Relaxed structures from a DFT study of V on Ru's site at the antiphase boundary on (112) in RuAl (Pm-3m)

They can include metastable forms and reference structures, such as a clean host or a free molecule. Learned potentials proposed many of the starting structures, and made any amorphous part.

A guest at one site (Al80Ru79V, net moment 1.7 μB), relaxed in r2SCAN:
160
Lattice="8.4377 0 0 0 10.334 0 0 -1.3438 24.4593" pbc="T T T"
Al 2.109 1.097 0.576
Al 6.328 1.096 0.571
Ru 2.109 3.682 0.574
Ru 6.328 3.68 0.578
Al 2.109 6.263 0.573
Al 6.328 6.263 0.57
Ru 2.109 8.847 0.575
Ru 6.328 8.847 0.575
Ru 4.221 1.953 1.792
Ru 8.436 1.953 1.792
Al 0.002 4.537 1.788
Al 4.217 4.537 1.788
Ru -0.001 7.119 1.79
Ru 4.22 7.119 1.79
Al 0.001 9.703 1.788
Al 4.218 9.703 1.788
Ru 2.109 0.225 3.011
Ru 6.328 0.227 3.003
Al 2.109 2.812 3
Al 6.328 2.81 3.012
Ru 2.109 5.393 3.009
Ru 6.328 5.393 3.003
Al 2.109 7.977 3.006
Al 6.328 7.977 3.008
Al 4.223 1.085 4.226
Al 8.433 1.085 4.226
Ru 0.001 3.667 4.222
Ru 4.218 3.667 4.222
Al 4.222 6.253 4.223
Al 8.434 6.253 4.223
Ru 0.002 8.834 4.222
Ru 4.217 8.834 4.222
Ru 2.109 1.95 5.427
Ru 6.328 1.956 5.448
Al 2.109 4.529 5.446
Al 6.328 4.534 5.438
Ru 2.109 7.111 5.436
Ru 6.328 7.118 5.44
Al 6.328 9.708 5.434
Al 2.109 9.695 5.456
Ru 0.001 0.227 6.654
Ru 4.218 0.227 6.654
Al 0.006 2.8 6.674
Al 4.213 2.8 6.674
Ru -0.001 5.391 6.652
Ru 4.22 5.391 6.652
Al 0.014 7.969 6.661
Al 4.205 7.969 6.661
Al 2.109 1.088 7.849
Ru 6.328 8.812 7.841
Al 6.328 1.065 7.893
Ru 2.109 3.665 7.876
Ru 6.328 3.654 7.868
Al 2.109 6.231 7.881
Al 6.328 6.222 7.886
Ru 2.109 8.849 7.934
Al 4.277 9.667 9.021
Al 8.38 9.667 9.021
Al 4.223 4.513 9.055
Al 8.433 4.513 9.055
Ru 4.224 7.087 9.111
Ru 8.432 7.087 9.111
Ru 0.024 1.907 9.158
Ru 4.194 1.907 9.158
Al 6.328 2.724 10.244
Al 2.109 2.762 10.247
Al 6.328 7.884 10.227
Al 2.109 7.784 10.25
V 2.109 0.033 10.447
Ru 6.328 0.134 10.435
Ru 2.109 5.298 10.45
Ru 6.328 5.306 10.446
Al 4.263 1.079 11.506
Al 8.393 1.079 11.506
Al 0.001 6.228 11.458
Al 4.217 6.228 11.458
Ru 4.225 8.841 11.498
Ru 8.431 8.841 11.498
Ru 4.221 3.658 11.56
Ru 8.436 3.658 11.56
Ru 6.328 4.107 12.841
Ru 6.328 9.292 12.824
Ru 2.109 9.363 12.776
Ru 2.109 4.113 12.853
Al 2.109 6.726 12.941
Al 6.328 6.706 12.936
Al 6.328 1.546 12.99
Al 2.109 1.587 12.979
Ru 4.222 7.625 13.929
Ru 8.434 7.625 13.929
Ru 4.225 2.454 13.968
Ru 8.431 2.454 13.968
Al 0 5.037 14.147
Al 4.219 5.037 14.147
Al 4.225 -0.14 14.155
Al 8.432 -0.14 14.155
Ru 6.328 0.65 15.291
Ru 2.109 0.651 15.268
Ru 2.109 5.824 15.263
Ru 6.328 5.822 15.264
Al 2.109 8.402 15.313
Al 6.328 8.399 15.331
Al 2.109 3.234 15.351
Al 6.328 3.235 15.35
Al 0.002 1.515 16.508
Al 4.217 1.515 16.508
Ru 0 4.091 16.525
Ru 4.219 4.091 16.525
Al 0 6.687 16.49
Al 4.218 6.687 16.49
Ru 0.002 9.251 16.519
Ru 4.217 9.251 16.519
Al 2.109 -0.224 17.724
Al 6.328 -0.228 17.729
Ru 2.109 2.353 17.743
Ru 6.328 2.354 17.743
Al 2.109 4.946 17.722
Al 6.328 4.946 17.722
Ru 2.109 7.523 17.73
Ru 6.328 7.52 17.735
Ru 0 0.631 18.95
Ru 4.219 0.631 18.95
Al 0 3.215 18.949
Al 4.219 3.215 18.949
Ru 0 5.8 18.946
Ru 4.219 5.8 18.946
Al 0 8.381 18.947
Al 4.219 8.381 18.947
Ru 2.109 -1.089 20.167
Ru 6.328 -1.089 20.169
Al 2.109 1.494 20.169
Al 6.328 1.493 20.169
Ru 2.109 4.081 20.166
Ru 6.328 4.081 20.168
Al 2.109 6.662 20.162
Al 6.328 6.662 20.165
Al 0 -0.228 21.382
Al 4.219 -0.228 21.382
Ru 0 2.355 21.383
Ru 4.219 2.355 21.383
Al 0 4.939 21.38
Al 4.219 4.939 21.38
Ru 0 7.522 21.382
Ru 4.218 7.522 21.382
Ru 2.109 0.628 22.6
Ru 6.328 0.627 22.599
Al 2.109 3.212 22.6
Al 6.328 3.21 22.603
Ru 2.109 5.795 22.597
Ru 6.328 5.795 22.597
Al 2.109 8.378 22.602
Al 6.328 8.377 22.603
Ru 0.001 -1.1 23.815
Ru 4.218 -1.1 23.815
Al -0.001 1.484 23.818
Al 4.22 1.484 23.818
Ru 0 4.067 23.814
Ru 4.218 4.067 23.814
Al 0 6.65 23.816
Al 4.219 6.65 23.816

A guest at one site (Al80Ru79V), relaxed in r2SCAN:
160
Lattice="8.4377 0 0 0 10.334 0 0 -1.3438 24.4593" pbc="T T T"
Al 2.157 1.059 0.535
Al 6.281 1.059 0.535
Ru 2.001 3.609 0.643
Ru 6.437 3.609 0.643
Al 2.112 6.257 0.572
Al 6.326 6.257 0.572
Ru 2.109 8.843 0.573
Ru 6.329 8.843 0.573
Ru 4.219 1.952 1.776
Al 4.219 4.537 1.785
Al 0 4.75 1.76
Ru 4.219 7.128 1.787
Ru 0 7.195 1.792
Al 0 9.711 1.784
Al 4.219 9.714 1.796
V 0 2.13 1.882
Ru 2.049 0.304 2.98
Ru 6.389 0.304 2.98
Ru 2.112 5.415 3.014
Ru 6.325 5.415 3.014
Al 2.127 8.012 3.015
Al 6.311 8.012 3.015
Al 2.261 2.856 3.075
Al 6.176 2.856 3.075
Ru 0 3.548 4.015
Al 4.219 1.113 4.228
Al 0 6.25 4.223
Al 4.219 6.306 4.221
Ru 0 8.83 4.225
Ru 4.219 8.878 4.226
Al 0 1.018 4.344
Ru 4.219 3.735 4.285
Al 2.075 4.554 5.442
Al 6.362 4.554 5.442
Ru 2.108 7.138 5.449
Ru 6.33 7.138 5.449
Al 2.107 9.724 5.442
Al 6.331 9.724 5.442
Ru 2.105 1.972 5.455
Ru 6.332 1.972 5.455
Ru 0 0.239 6.706
Ru 4.219 0.254 6.66
Al 0 2.83 6.651
Al 4.219 2.821 6.69
Ru 0 5.413 6.655
Ru 4.219 5.419 6.653
Al 0 7.99 6.671
Al 4.219 8.002 6.667
Al 2.119 1.099 7.902
Al 6.319 1.099 7.902
Ru 2.106 3.696 7.874
Ru 6.332 3.696 7.874
Al 2.114 6.264 7.895
Al 6.324 6.264 7.895
Ru 2.108 8.858 7.879
Ru 6.329 8.858 7.879
Ru 0 1.965 9.123
Ru 4.219 1.97 9.139
Al 0 4.552 9.06
Al 4.219 4.558 9.057
Ru 0 7.126 9.124
Ru 4.219 7.136 9.128
Al 0 9.711 9.082
Al 4.219 9.726 9.057
Al 2.106 2.752 10.252
Al 6.332 2.752 10.252
Al 2.107 7.915 10.251
Al 6.331 7.915 10.251
Ru 2.111 0.169 10.462
Ru 6.327 0.169 10.462
Ru 2.109 5.336 10.459
Ru 6.328 5.336 10.459
Al 0 1.099 11.45
Al 4.219 1.098 11.461
Al 0 6.264 11.451
Al 4.219 6.266 11.454
Ru 0 3.687 11.556
Ru 4.219 3.689 11.554
Ru 0 8.849 11.557
Ru 4.219 8.853 11.553
Ru 2.11 4.06 12.838
Ru 6.328 4.06 12.838
Ru 2.11 9.228 12.839
Ru 6.328 9.228 12.839
Al 2.108 1.483 12.94
Al 6.33 1.483 12.94
Al 2.109 6.649 12.939
Al 6.329 6.649 12.939
Ru 0 2.412 13.936
Ru 4.219 2.413 13.933
Ru 0 7.58 13.936
Ru 4.219 7.58 13.934
Al 0 -0.168 14.139
Al 4.219 -0.168 14.14
Al 0 5 14.135
Al 4.219 4.999 14.139
Ru 2.109 0.612 15.266
Ru 6.328 0.612 15.266
Al 2.111 3.19 15.333
Al 6.327 3.19 15.333
Ru 2.109 5.778 15.265
Ru 6.329 5.778 15.265
Al 2.11 8.356 15.334
Al 6.328 8.356 15.334
Al 0 1.484 16.493
Al 4.219 1.485 16.489
Ru 0 4.057 16.512
Ru 4.219 4.055 16.517
Al 0 6.652 16.491
Al 4.219 6.65 16.491
Ru 0 9.222 16.514
Ru 4.219 9.222 16.517
Al 2.108 -0.255 17.718
Al 6.33 -0.255 17.718
Ru 2.111 2.324 17.732
Ru 6.326 2.324 17.732
Al 2.109 4.913 17.719
Al 6.328 4.913 17.719
Ru 2.111 7.49 17.732
Ru 6.327 7.49 17.732
Ru 0 0.609 18.943
Ru 4.219 0.61 18.936
Al 0 3.198 18.925
Al 4.219 3.192 18.945
Ru 0 5.778 18.94
Ru 4.219 5.776 18.944
Al 0 8.36 18.938
Al 4.219 8.359 18.943
Ru 2.108 -1.108 20.16
Ru 6.33 -1.108 20.16
Al 2.115 1.473 20.162
Al 6.323 1.473 20.162
Ru 2.109 4.06 20.164
Ru 6.328 4.06 20.164
Al 2.11 6.642 20.165
Al 6.328 6.642 20.165
Ru 0 2.359 21.344
Al 0 -0.235 21.383
Al 4.219 -0.238 21.366
Ru 4.219 2.346 21.383
Al 0 4.94 21.373
Al 4.219 4.923 21.384
Ru 0 7.515 21.369
Ru 4.219 7.511 21.378
Ru 2.118 0.617 22.591
Ru 6.32 0.617 22.591
Al 2.11 3.193 22.616
Al 6.328 3.193 22.616
Ru 2.113 5.783 22.594
Ru 6.325 5.783 22.594
Al 2.094 8.365 22.598
Al 6.344 8.365 22.598
Al 0 1.504 23.707
Ru 4.219 -1.119 23.788
Al 4.219 1.485 23.831
Ru 4.219 4.044 23.823
Ru 0 4.077 23.794
Al 4.219 6.634 23.817
Al 0 6.665 23.8
Ru 0 -1.057 23.856

A guest at one site (Al80Ru79V), relaxed in r2SCAN:
160
Lattice="8.4377 0 0 0 10.334 0 0 -1.3438 24.4593" pbc="T T T"
Al 2.109 6.438 0.53
Al 2.109 1.067 0.561
Al 6.328 1.104 0.582
Ru 6.328 3.672 0.557
Al 6.328 6.264 0.571
Ru 2.109 8.895 0.576
Ru 6.328 8.852 0.571
V 2.109 3.798 0.716
Ru 0.079 2.038 1.757
Ru 4.14 2.038 1.757
Al 4.377 4.588 1.845
Al 8.279 4.588 1.845
Ru 0.001 7.138 1.794
Ru 4.218 7.138 1.794
Al 4.234 9.735 1.79
Al 8.423 9.735 1.79
Ru 2.109 5.249 2.79
Ru 2.109 0.212 3.01
Ru 6.328 0.265 3.006
Al 6.328 2.83 3.008
Al 2.109 7.96 3.008
Al 6.328 8.022 3.004
Ru 6.328 5.453 3.072
Al 2.109 2.722 3.161
Al 0.002 1.105 4.221
Al 4.217 1.105 4.221
Ru 0.002 3.688 4.232
Ru 4.217 3.688 4.232
Al 0.036 6.27 4.22
Al 4.183 6.27 4.22
Ru 0.001 8.853 4.227
Ru 4.217 8.853 4.227
Ru 6.328 1.966 5.447
Al 2.109 4.55 5.426
Ru 2.109 7.128 5.446
Ru 6.328 7.135 5.444
Al 2.109 9.708 5.447
Al 6.328 9.724 5.439
Ru 2.109 1.947 5.512
Al 6.328 4.543 5.468
Ru 0 0.257 6.661
Ru 4.219 0.257 6.661
Al 4.233 2.839 6.675
Al 8.423 2.839 6.675
Ru 0.005 5.429 6.656
Ru 4.214 5.429 6.656
Al 4.221 8.002 6.668
Al 8.435 8.002 6.668
Al 2.109 1.081 7.932
Al 6.328 1.101 7.897
Ru 2.109 3.691 7.87
Ru 6.328 3.696 7.891
Al 2.109 6.26 7.902
Al 6.328 6.264 7.898
Ru 2.109 8.853 7.875
Ru 6.328 8.861 7.875
Ru 4.221 1.972 9.128
Ru 8.436 1.972 9.128
Al 0.003 4.563 9.057
Al 4.215 4.563 9.057
Ru -0.001 7.141 9.127
Ru 4.22 7.141 9.127
Al 0.002 9.726 9.058
Al 4.217 9.726 9.058
Al 6.328 2.75 10.261
Al 2.109 2.753 10.252
Al 2.109 7.919 10.253
Al 6.328 7.917 10.254
Ru 2.109 0.168 10.461
Ru 6.328 0.169 10.456
Ru 2.109 5.338 10.46
Ru 6.328 5.337 10.459
Al 0 1.101 11.453
Al 4.219 1.101 11.453
Al 4.22 6.269 11.452
Al 8.436 6.269 11.452
Ru 0.001 3.69 11.554
Ru 4.218 3.69 11.554
Ru 0 8.857 11.555
Ru 4.219 8.857 11.555
Ru 2.109 4.058 12.838
Ru 6.328 4.059 12.837
Ru 2.109 9.224 12.84
Ru 6.328 9.227 12.837
Al 2.109 1.479 12.938
Al 6.328 1.48 12.94
Al 2.109 6.646 12.937
Al 6.328 6.647 12.94
Ru 0 2.412 13.933
Ru 4.219 2.412 13.933
Ru 0.001 7.578 13.933
Ru 4.218 7.578 13.933
Al 0 -0.17 14.138
Al 4.219 -0.17 14.138
Al 4.22 4.998 14.138
Al 8.437 4.998 14.138
Ru 2.109 0.612 15.264
Ru 6.328 0.61 15.265
Al 2.109 3.189 15.333
Al 6.328 3.19 15.33
Ru 2.109 5.779 15.264
Ru 6.328 5.779 15.267
Al 2.109 8.357 15.332
Al 6.328 8.355 15.331
Al 0.001 1.482 16.491
Al 4.218 1.482 16.491
Ru 4.22 4.054 16.516
Ru 8.436 4.054 16.516
Al 0 6.65 16.493
Al 4.219 6.65 16.493
Ru 4.22 9.22 16.515
Ru 8.436 9.22 16.515
Al 2.109 -0.253 17.714
Al 6.328 -0.252 17.718
Ru 2.109 2.323 17.733
Ru 6.328 2.326 17.727
Al 2.109 4.918 17.706
Al 6.328 4.915 17.719
Ru 2.109 7.493 17.73
Ru 6.328 7.492 17.734
Ru 0.001 0.607 18.939
Ru 4.217 0.607 18.939
Al 4.222 3.189 18.941
Al 8.434 3.189 18.941
Ru -0.001 5.774 18.944
Ru 4.219 5.774 18.944
Al 0 8.357 18.944
Al 4.219 8.357 18.944
Ru 2.109 4.076 20.137
Ru 2.109 -1.1 20.155
Ru 6.328 -1.102 20.161
Al 2.109 1.481 20.169
Al 6.328 1.481 20.153
Ru 6.328 4.066 20.164
Al 6.328 6.642 20.168
Al 2.109 6.656 20.156
Al 0.015 -0.243 21.377
Al 4.204 -0.243 21.377
Ru 4.224 2.342 21.372
Ru 8.433 2.342 21.372
Al 4.221 4.918 21.394
Al 8.436 4.918 21.394
Ru 4.221 7.507 21.375
Ru 8.435 7.507 21.375
Al 2.109 3.223 22.522
Ru 6.328 0.604 22.572
Ru 2.109 0.662 22.64
Al 6.328 3.208 22.608
Ru 2.109 5.799 22.573
Ru 6.328 5.772 22.604
Al 2.109 8.385 22.589
Al 6.328 8.357 22.6
Ru 4.222 -1.106 23.809
Ru 8.435 -1.106 23.809
Al 4.263 1.45 23.772
Al 8.393 1.45 23.772
Al 4.221 6.641 23.813
Al 8.435 6.641 23.813
Ru 0.083 4.004 23.869
Ru 4.135 4.004 23.869

A guest at one site (Al80Ru79V), relaxed in r2SCAN:
160
Lattice="8.4377 0 0 0 10.334 0 0 -1.3438 24.4593" pbc="T T T"
Al 2.107 1.098 0.571
Al 6.327 1.098 0.571
Ru 2.107 3.68 0.576
Ru 6.326 3.68 0.576
Al 2.108 6.264 0.573
Al 6.326 6.264 0.573
Ru 2.108 8.848 0.575
Ru 6.326 8.848 0.575
Ru 4.217 1.957 1.791
Ru 8.436 1.955 1.792
Al 4.217 4.542 1.787
Al 8.436 4.538 1.79
Ru 4.217 7.124 1.791
Ru 8.436 7.121 1.794
Al 4.217 9.708 1.786
Al 8.436 9.705 1.789
Ru 2.108 0.231 3.007
Ru 6.326 0.231 3.007
Al 2.107 2.813 3.011
Al 6.327 2.813 3.011
Ru 2.106 5.396 3.01
Ru 6.328 5.396 3.01
Al 2.107 7.981 3.009
Al 6.327 7.981 3.009
Al 4.217 1.094 4.223
Al 8.436 1.093 4.226
Ru 4.217 3.675 4.221
Ru 8.436 3.673 4.229
Al 4.217 6.261 4.22
Al 8.436 6.259 4.229
Ru 4.217 8.843 4.22
Ru 8.436 8.842 4.225
Ru 2.107 1.955 5.447
Ru 6.327 1.955 5.447
Al 2.108 4.539 5.446
Al 6.325 4.539 5.446
Ru 2.108 7.124 5.441
Ru 6.326 7.124 5.442
Al 2.109 9.709 5.44
Al 6.325 9.709 5.44
Ru 4.217 5.408 6.644
Ru 4.217 0.242 6.65
Ru 8.436 0.236 6.656
Al 4.217 2.823 6.666
Al 8.436 2.806 6.686
Ru 8.436 5.395 6.657
Al 4.217 7.985 6.661
Al 8.436 7.976 6.666
Al 2.093 1.08 7.899
Al 6.34 1.08 7.899
Ru 2.101 3.672 7.877
Ru 6.333 3.672 7.877
Al 2.105 6.244 7.887
Al 6.328 6.244 7.887
Ru 2.107 8.844 7.862
Ru 6.327 8.844 7.862
Al 4.217 4.527 9.04
Al 4.217 9.688 9.046
Ru 4.217 1.928 9.098
Al 8.436 4.534 9.079
Ru 4.217 7.107 9.106
Ru 8.436 7.107 9.114
Al 8.436 9.696 9.054
Ru 8.436 1.961 9.208
Al 2.139 2.736 10.247
Al 6.294 2.736 10.247
Al 2.112 7.896 10.231
Al 6.322 7.896 10.231
Ru 2.123 0.137 10.436
Ru 6.311 0.137 10.436
Ru 2.113 5.316 10.427
Ru 6.321 5.316 10.428
Al 4.217 1.07 11.44
Al 8.436 6.182 11.437
Al 8.436 0.89 11.473
Ru 4.217 3.671 11.537
Al 4.217 6.232 11.454
Ru 4.217 8.817 11.548
Ru 8.436 8.747 11.552
V 8.436 3.523 11.788
Ru 2.058 4.116 12.808
Ru 6.376 4.116 12.808
Ru 2.107 9.262 12.839
Ru 6.327 9.262 12.839
Al 2.109 1.529 12.922
Al 6.325 1.528 12.922
Al 2.089 6.709 12.937
Al 6.345 6.709 12.936
Ru 4.217 2.441 13.921
Ru 4.217 7.592 13.937
Ru 8.436 2.414 13.965
Ru 8.436 7.615 13.973
Al 4.217 -0.156 14.139
Al 4.217 5.008 14.138
Al 8.436 -0.171 14.165
Al 8.436 5.034 14.158
Ru 2.11 0.644 15.26
Ru 6.323 0.644 15.26
Al 2.113 3.221 15.325
Al 6.321 3.221 15.325
Ru 2.104 5.809 15.266
Ru 6.329 5.809 15.266
Al 2.112 8.388 15.338
Al 6.321 8.388 15.338
Al 4.217 1.505 16.493
Al 8.436 1.496 16.515
Ru 4.217 4.075 16.513
Ru 8.436 4.068 16.512
Al 4.217 6.669 16.494
Al 8.436 6.668 16.504
Ru 4.217 9.242 16.52
Ru 8.436 9.239 16.53
Al 2.108 -0.232 17.72
Al 6.326 -0.232 17.72
Ru 2.109 2.344 17.731
Ru 6.325 2.344 17.731
Al 2.106 4.931 17.718
Al 6.327 4.931 17.718
Ru 2.108 7.51 17.738
Ru 6.325 7.51 17.738
Ru 4.217 0.621 18.945
Al 4.217 3.205 18.943
Al 8.436 3.207 18.942
Ru 4.217 5.789 18.945
Ru 8.436 5.791 18.947
Al 4.217 8.372 18.946
Ru 8.436 0.623 18.953
Al 8.436 8.372 18.952
Ru 2.108 -1.093 20.166
Ru 6.325 -1.093 20.166
Al 2.109 1.489 20.162
Al 6.325 1.489 20.162
Ru 2.107 4.073 20.165
Ru 6.326 4.073 20.165
Al 2.108 6.654 20.165
Al 6.325 6.654 20.165
Al 4.217 -0.233 21.38
Al 8.436 -0.235 21.384
Ru 8.436 2.35 21.379
Ru 4.217 2.351 21.38
Al 4.217 4.935 21.38
Al 8.436 4.933 21.38
Ru 4.217 7.517 21.381
Ru 8.436 7.516 21.384
Ru 2.108 0.625 22.596
Ru 6.326 0.625 22.596
Al 2.107 3.207 22.601
Al 6.327 3.207 22.601
Ru 2.106 5.791 22.598
Ru 6.327 5.791 22.598
Al 2.107 8.375 22.602
Al 6.327 8.375 22.602
Ru 4.217 -1.101 23.813
Ru 8.436 -1.102 23.815
Al 4.217 1.483 23.816
Al 8.436 1.482 23.816
Ru 4.217 4.066 23.813
Ru 8.436 4.066 23.815
Al 4.217 6.649 23.815
Al 8.436 6.65 23.82

A guest at one site (Al80Ru79V, net moment 0.7 μB), relaxed in r2SCAN:
160
Lattice="8.4377 0 0 0 10.334 0 0 -1.3438 24.4593" pbc="T T T"
Al 2.109 1.092 0.573
Al 6.328 1.09 0.564
Ru 2.109 3.678 0.564
Ru 6.328 3.675 0.575
Al 2.109 6.258 0.57
Al 6.328 6.257 0.566
Ru 2.109 8.84 0.572
Ru 6.328 8.84 0.573
Ru 4.222 1.947 1.788
Ru 8.434 1.947 1.788
Al 0.004 4.532 1.785
Al 4.215 4.532 1.785
Ru 4.22 7.113 1.787
Ru 8.436 7.113 1.787
Al 0.003 9.696 1.789
Al 4.216 9.696 1.789
Ru 2.109 0.226 3.009
Ru 6.328 0.224 2.993
Al 2.109 2.819 2.979
Al 6.328 2.807 3.01
Ru 2.109 5.397 3.005
Ru 6.328 5.391 3.001
Al 2.109 7.979 3.006
Al 6.328 7.976 3.01
Al 4.229 1.08 4.226
Al 8.427 1.08 4.226
Ru 0.001 3.668 4.217
Ru 4.218 3.668 4.217
Al 4.223 6.253 4.225
Al 8.433 6.253 4.225
Ru 0.005 8.831 4.225
Ru 4.214 8.831 4.225
Ru 2.109 1.966 5.391
Ru 6.328 1.952 5.442
Al 2.109 4.54 5.443
Al 6.328 4.531 5.441
Ru 2.109 7.126 5.45
Ru 6.328 7.117 5.443
Al 6.328 9.714 5.424
Al 2.109 9.704 5.461
Ru 0.009 0.217 6.661
Ru 4.209 0.217 6.661
Al 0.004 2.801 6.667
Al 4.215 2.801 6.667
Ru 0.001 5.395 6.654
Ru 4.217 5.395 6.654
Al 0.028 7.969 6.666
Al 4.19 7.969 6.666
Al 2.109 1.179 7.765
Ru 6.328 8.783 7.814
Al 6.328 1.064 7.878
Ru 6.328 3.643 7.872
Ru 2.109 3.686 7.879
Al 2.109 6.246 7.888
Al 6.328 6.207 7.894
Ru 2.109 8.964 8.13
Al 4.389 9.667 9.023
Al 8.268 9.667 9.023
Al 4.228 4.509 9.053
Al 8.428 4.509 9.053
Ru 0.007 7.095 9.12
Ru 4.212 7.095 9.12
Ru 0.033 1.891 9.159
Ru 4.186 1.891 9.159
V 2.109 -0.069 10.193
Al 2.109 2.732 10.242
Al 6.328 2.716 10.239
Al 6.328 7.876 10.229
Ru 2.109 5.265 10.45
Ru 6.328 5.298 10.445
Al 2.109 7.7 10.354
Ru 6.328 0.149 10.467
Al 0.009 1.045 11.495
Al 4.21 1.045 11.495
Al 0.001 6.205 11.464
Al 4.218 6.205 11.464
Ru 4.225 8.837 11.497
Ru 8.431 8.837 11.497
Ru 4.222 3.634 11.558
Ru 8.435 3.634 11.558
Ru 2.109 9.367 12.732
Ru 6.328 4.08 12.838
Ru 6.328 9.248 12.829
Al 6.328 1.51 12.949
Ru 2.109 4.081 12.851
Al 6.328 6.674 12.934
Al 2.109 1.565 13.007
Al 2.109 6.688 12.96
Ru -0.001 7.605 13.917
Ru 4.219 7.605 13.917
Ru 4.229 2.431 13.961
Ru 8.428 2.431 13.961
Al 0.002 -0.159 14.147
Al 4.217 -0.159 14.147
Al 0.001 5.015 14.144
Al 4.217 5.015 14.144
Ru 2.109 0.632 15.279
Ru 6.328 0.628 15.269
Al 6.328 3.212 15.344
Ru 2.109 5.804 15.268
Ru 6.328 5.801 15.26
Al 2.109 8.388 15.295
Al 6.328 8.377 15.331
Al 2.109 3.215 15.35
Al 4.222 1.497 16.502
Al 8.435 1.497 16.502
Ru 4.22 4.073 16.521
Ru 8.437 4.073 16.521
Al 4.22 6.669 16.487
Al 8.436 6.669 16.487
Ru 0.004 9.233 16.512
Ru 4.215 9.233 16.512
Al 2.109 -0.243 17.725
Al 6.328 -0.244 17.717
Ru 2.109 2.335 17.739
Ru 6.328 2.336 17.739
Al 2.109 4.928 17.721
Al 6.328 4.929 17.718
Ru 2.109 7.506 17.72
Ru 6.328 7.503 17.733
Ru 4.22 0.615 18.946
Ru 8.436 0.615 18.946
Al 0.001 3.2 18.945
Al 4.218 3.2 18.945
Ru -0.001 5.785 18.942
Ru 4.22 5.785 18.942
Al 0.001 8.366 18.941
Al 4.217 8.366 18.941
Ru 2.109 -1.102 20.164
Ru 6.328 -1.102 20.164
Al 2.109 1.48 20.165
Al 6.328 1.481 20.165
Ru 2.109 4.068 20.163
Ru 6.328 4.068 20.163
Al 6.328 6.649 20.162
Al 2.109 6.651 20.155
Al 0 -0.24 21.38
Al 4.219 -0.24 21.38
Ru 0 2.344 21.379
Ru 4.219 2.344 21.379
Al 0 4.928 21.377
Al 4.219 4.928 21.377
Ru 0.001 7.511 21.378
Ru 4.218 7.511 21.378
Ru 2.109 0.619 22.598
Ru 6.328 0.618 22.595
Al 2.109 3.203 22.595
Al 6.328 3.201 22.599
Ru 2.109 5.787 22.593
Ru 6.328 5.786 22.594
Al 2.109 8.369 22.599
Al 6.328 8.368 22.599
Ru 0.001 -1.109 23.813
Ru 4.218 -1.109 23.813
Al 4.22 1.475 23.814
Al 8.436 1.475 23.814
Ru 0 4.059 23.81
Ru 4.219 4.059 23.81
Al 0 6.642 23.813
Al 4.219 6.642 23.813
